With DFT-PBEsol, we obtain for wurtzite-structure AlN with 16.7% of its cation sites occupied by Sc (cell and ions relaxed to zero stress, single Al40Sc8N48 SQS cell) a piezoelectrically stiffened longitudinal sound velocity along the c axis of 9.53 km/s.
Calculations on wurtzite ZnO with Na on 4.17% of the cation sites and Ga on 4.17% of the cation sites (stress-free, one quasi-random Zn44Na2Ga2O48 cell) with DFT-r2SCAN (remark: not checked against measurements) yield a piezoelectrically stiffened longitudinal sound velocity along the c axis of 6.39 km/s.
With DFT (LDA), we obtain for hexagonal wurtzite AlN having Ca on 6.25% of its cation sites and compensating vacancies on 2.08% of its N sites (cell and ions relaxed to zero stress, single Al45Ca3N47 SQS cell) a piezoelectrically stiffened longitudinal sound velocity along the c axis of 10.16 km/s.
With DFT-r2SCAN, we obtain for wurtzite-structure Al0.75Sc0.25N with 16.7% of its cation sites occupied by Gd (cell and ions relaxed to zero stress, single Al28Sc12Gd8N48 SQS cell) a piezoelectrically stiffened longitudinal sound velocity along the c axis of 7.39 km/s.
Calculations on wurtzite-structure GaN with 8.33% of its cation sites occupied by Sb (cell and ions relaxed to zero stress, single Ga44Sb4N48 SQS cell) with DFT (LDA) (remark: not checked against measurements) yield a piezoelectrically stiffened longitudinal sound velocity along the c axis of 7.48 km/s.
Calculations on wurtzite-structure AlN with 16.7% of its cation sites occupied by Y (film orientation (0001), +3% biaxial strain, Al40Y8N48 simulation cell, one quasi-random structure) with r²SCAN+rVV10 (remark: not checked against measurements) yield a piezoelectrically stiffened longitudinal sound velocity along the c axis of 8.97 km/s.
Calculations on Ca-Zr co-doped wurtzite GaN with 12.5% Ca and 12.5% Zr on the cation sites (cell and ions relaxed to zero stress, single Ga36Ca6Zr6N48 SQS cell) with DFT-PBEsol (remark: not checked against measurements) yield a piezoelectrically stiffened longitudinal sound velocity along the c axis of 6.71 km/s.
With DFT (LDA), we obtain for wurtzite AlN with In on 33.3% of the cation sites ((0001) film at 0% biaxial strain, one quasi-random Al32In16N48 cell) (remark: not checked against measurements) a piezoelectrically stiffened longitudinal sound velocity along the c axis of 8.38 km/s.
Calculations on Zn-Hf co-doped wurtzite GaN with 16.7% Zn and 16.7% Hf on the cation sites (cell and ions relaxed to zero stress, single Ga32Zn8Hf8N48 SQS cell) with DFT-r2SCAN (remark: not checked against measurements) yield a piezoelectrically stiffened longitudinal sound velocity along the c axis of 6.48 km/s.
Calculations on w-GaN:Sc with Sc at 16.7% of cation sites, filling adjacent (0001) cation layers successively (Ga40Sc8N48 periodic cell, no epitaxial constraint, relaxed lattice) with DFT-PBEsol (remark: not checked against measurements) yield a piezoelectrically stiffened longitudinal sound velocity along the c axis of 7.65 km/s.
Calculations on wurtzite AlN doped with O (6.25% of anion sites), charge-compensated by cation vacancies (2.08% of cation sites) (film orientation: (0001), biaxial strain: -3%, cell: Al47N45O3) with DFT-r2SCAN (remark: not checked against measurements) yield a piezoelectrically stiffened longitudinal sound velocity along the c axis of 11.67 km/s.
Calculations on wurtzite-structure Al0.75Sc0.25N with 8.33% of its cation sites occupied by Y (cell and ions relaxed to zero stress, single Al32Sc12Y4N48 SQS cell) with DFT (LDA) yield a piezoelectrically stiffened longitudinal sound velocity along the c axis of 8.49 km/s.
With DFT-r2SCAN, we obtain for wurtzite AlN with Mg on 16.7% of the cation sites and Ta on 8.33% of the cation sites ((0001) film at +1% biaxial strain, one quasi-random Al36Mg8Ta4N48 cell) (remark: not checked against measurements) a piezoelectrically stiffened longitudinal sound velocity along the c axis of 8.70 km/s.
Calculations on Si-doped wurtzite Al0.75Sc0.25N with Si on 18.8% of cation sites and charge-compensating vacancies on 6.25% of cation sites (cell and ions relaxed to zero stress, single Al24Sc12Si9N48 SQS cell) with DFT-HSE06 yield a piezoelectrically stiffened longitudinal sound velocity along the c axis of 8.75 km/s.
Calculations on Zn-Ti co-doped wurtzite AlN with 4.17% Zn and 4.17% Ti on the cation sites (cell and ions relaxed to zero stress, single Al44Zn2Ti2N48 SQS cell) with DFT (LDA) yield a piezoelectrically stiffened longitudinal sound velocity along the c axis of 10.41 km/s.
Calculations on Be-Sn co-doped wurtzite GaN with 4.17% Be and 4.17% Sn on the cation sites (cell and ions relaxed to zero stress, single Ga44Be2Sn2N48 SQS cell) with DFT-HSE06 (remark: not checked against measurements) yield a piezoelectrically stiffened longitudinal sound velocity along the c axis of 8.10 km/s.
Calculations on wurtzite ZnO with Ti on 4.17% of the cation sites and compensating vacancies on 4.17% of the cation sites (stress-free, one quasi-random Zn44Ti2O48 cell) with r²SCAN+rVV10 (remark: not checked against measurements) yield a piezoelectrically stiffened longitudinal sound velocity along the c axis of 6.06 km/s.
Calculations on Ca-Ti co-doped wurtzite AlN with 16.7% Ca and 16.7% Ti on the cation sites (film orientation (0001), +1% biaxial strain, Al32Ca8Ti8N48 simulation cell, one quasi-random structure) with DFT (LDA) (remark: not checked against measurements) yield a piezoelectrically stiffened longitudinal sound velocity along the c axis of 8.48 km/s.
Calculations on wurtzite-structure AlN with 20.8% of its cation sites occupied by B (cell and ions relaxed to zero stress, single Al38B10N48 SQS cell) with r²SCAN+rVV10 yield a piezoelectrically stiffened longitudinal sound velocity along the c axis of 11.21 km/s.
With DFT-HSE06, we obtain for wurtzite-structure Al0.83Sc0.17N with 2.08% of its cation sites occupied by Lu (cell and ions relaxed to zero stress, single Al39Sc8LuN48 SQS cell) a piezoelectrically stiffened longitudinal sound velocity along the c axis of 9.49 km/s.
With r²SCAN+rVV10, we obtain for wurtzite-structure AlN with 4.17% of its cation sites occupied by Gd (cell and ions relaxed to zero stress, single Al46Gd2N48 SQS cell) a piezoelectrically stiffened longitudinal sound velocity along the c axis of 10.33 km/s.
With r²SCAN+rVV10, we obtain for wurtzite-structure ZnO with 33.3% of its cation sites occupied by Mg (cell and ions relaxed to zero stress, single Zn32Mg16O48 SQS cell) (remark: not checked against measurements) a piezoelectrically stiffened longitudinal sound velocity along the c axis of 6.86 km/s.
Calculations on wurtzite-structure Al0.75Sc0.25N with 16.7% of its cation sites occupied by Y (film orientation (0001), +3% biaxial strain, Al28Sc12Y8N48 simulation cell, one quasi-random structure) with r²SCAN+rVV10 (remark: not checked against measurements) yield a piezoelectrically stiffened longitudinal sound velocity along the c axis of 7.87 km/s.
With DFT (LDA), we obtain for wurtzite-structure GaN with 41.7% of its cation sites occupied by Er (cell and ions relaxed to zero stress, single Ga28Er20N48 SQS cell) (remark: not checked against measurements) a piezoelectrically stiffened longitudinal sound velocity along the c axis of 5.34 km/s.